{"formula": "WO3", "sg": "P21/c", "case": "Ru on W's site", "xc": "r2SCAN", "nearest-neighbor Ru-O distance (charge state -1) [Å]": 1.80, "magnitude of the Ru displacement from its lattice site for defect charge -1 [Å]": 0.12, "nearest-neighbor Ru-O distance (charge state -2) [Å]": 1.81, "magnitude of the Ru displacement from its lattice site for defect charge -2 [Å]": 0.13, "nearest-neighbor Ru-O distance (charge state -4) [Å]": 1.92, "magnitude of the Ru displacement from its lattice site for defect charge -4 [Å]": 0.19}
{"formula": "amorphous In-Ga-Zn-O (In:Ga:Zn = 4:2:3)", "case": "Zn atom (bonded to 5 O; 2.38 Å from the defect) at interstitial H (charge +1; as a hydroxyl; nearest metals Zn at 2.4 Å, In at 2.5 Å, Zn at 2.5 Å, In at 2.6 Å and In at 2.6 Å)", "xc": "LAK on r2SCAN geometries", "remark": "such values missed their lab check; a learned potential made the glass", "QCC C_Q for Zn-67 [MHz]": -19.8}
{"formula": "an isolated pair of neutral Ne and Rh atoms", "case": "lowest electronic state found, spin-unrestricted", "xc": "scalar-relativistic r2SCAN", "mean-square total spin ⟨S²⟩ at a distance of 1.8 Å": 1.09, "mean-square total spin ⟨S²⟩ at a distance of 2 Å": 3.75, "mean-square total spin ⟨S²⟩ at a distance of 2.2 Å": 3.75, "mean-square total spin ⟨S²⟩ at a distance of 2.4 Å": 3.75, "mean-square total spin ⟨S²⟩ at a distance of 2.6 Å": 3.75, "mean-square total spin ⟨S²⟩ at a distance of 2.8 Å": 3.75}
{"formula": "gas-phase reaction Fe(PF3)3 → Fe(PF3)2 + PF3", "xc": "a collision-limit estimate on PBE0-D3(BJ)", "remark": "not checked against measurements", "upper-bound log10 k(p→∞) at 200 °C, with k in s⁻¹": 2.0, "upper-bound log10 k(p→∞) at 300 °C, with k in s⁻¹": 5.0, "upper-bound log10 k(p→∞) at 400 °C, with k in s⁻¹": 7.2}